First-principles data

Task: estimate the r²SCAN result for LiTa2NbO8 (space group Cm).
Answer: volume per atom 13.3 Å^3/atom

Q: What does r²SCAN give for CuAl3 (space group P21/m)?
A: The volume per atom is 14.6 Å^3/atom.

Q: What does HSE06 give for Zr2InN MAX phase (+0.75% uniaxial strain along [0001])?
A: The volume per atom is 17.4 Å^3/atom.

Task: estimate the PBEsol result for orthorhombic W3Rh (space group Immm).
Answer: volume per atom 15.3 Å^3/atom

Q: What does r2SCAN+D3(BJ)-ATM give for tetragonal LaAgOSe (space group P4/nmm)?
A: The volume per atom is 19.8 Å^3/atom.

Task: estimate the rSCAN result for Ca2SSe (space group R-3m) (+1.5% biaxial strain in the (0001) plane).
Answer: volume per atom 25.0 Å^3/atom

Q: What does r²SCAN give for cubic Zn3Te2Cl2 (space group I2_13)?
A: The volume per atom is 26.3 Å^3/atom.

Task: estimate the r²SCAN result for YFeAl2 (space group Cmcm).
Answer: volume per atom 18.4 Å^3/atom

Q: What does PBEsol give for monoclinic Sr2CaNi3Si6 (space group C2/m)?
A: The volume per atom is 18.0 Å^3/atom.

Q: What does vdW-DF-cx give for hexagonal BaRh6Si4 (space group P-6m2)?
A: The volume per atom is 15.2 Å^3/atom.

Task: estimate the PBEsol result for Al2PAs (space group R-3m) (+2.4% biaxial strain in the (0001) plane).
Answer: volume per atom 17.4 Å^3/atom

Q: What does HSE06 give for tetragonal MgYSn2 (space group I4/mmm)?
A: The volume per atom is 24.5 Å^3/atom.

Q: What does WC give for cubic TaMn4Pt (space group F-43m)?
A: The volume per atom is 12.4 Å^3/atom.

Task: estimate the r²SCAN result for orthorhombic CsLiCdTeSe (space group C222_1).
Answer: volume per atom 31.9 Å^3/atom

Task: estimate the r2SCAN+D3(BJ) result for La4Te3SeCl4 (space group Fmm2).
Answer: volume per atom 35.9 Å^3/atom

Q: What does LDA give for tetragonal Al2Te5 (space group I4/m)?
A: The volume per atom is 29.6 Å^3/atom.